DFT results

BiGaBa6Sb in P-6, No. 174 by MS-PBEl (remark: doubtful: it includes the strain energy of another functional's geometry) → heat of formation -0.65 eV per atom
Zn2MgTe3 in C2221, No. 20 by HSE → heat of formation -0.75 eV per atom
In2TlAu3Ba in Pm, No. 6 by r²SCAN → heat of formation -0.51 eV per atom
PdNb in C2/m, No. 12 by r²SCAN+SOC → heat of formation -0.24 eV per atom
ZrHfN2O in I4mm, No. 107 by DFT-LDA (remark: doubtful: it includes the strain energy of another functional's geometry) → heat of formation -2.49 eV per atom
AuK5Cl4 in C2/m, No. 12 by HSE → heat of formation -1.70 eV per atom
InCuO3 in R3m, No. 160 by MACE-MPA-0 (machine-learned potential) → heat of formation -1.11 eV per atom
Rb2Pt4Se3S3 in P1 by HSE → heat of formation -0.83 eV per atom
V3TiN2 in Imma, No. 74 by GGA-PBEsol → heat of formation -1.16 eV per atom
AgBaAsTe3 in P21/m, No. 11 by r²SCAN+SOC (remark: doubtful: it includes the strain energy of another functional's geometry) → heat of formation -0.68 eV per atom
Ru3IrO8 in R-3, No. 148 by GGA-PBEsol → heat of formation -1.03 eV per atom
VSn2 in P6422 by GGA-PBEsol → heat of formation 0.07 eV per atom
ordered ZrMoSi0.5Ge0.5 in P21/m, No. 11 by GGA-PBEsol → heat of formation -0.72 eV per atom
Al3BP4 in Cm by GGA-PBEsol → heat of formation -0.39 eV per atom
TaTi2Ge2 in P4/mbm, No. 127 by GGA-PBEsol → heat of formation -0.68 eV per atom
ordered Sn0.5Ge0.5Te2 in I-4, No. 82 by GGA-PBEsol → heat of formation 0.00 eV per atom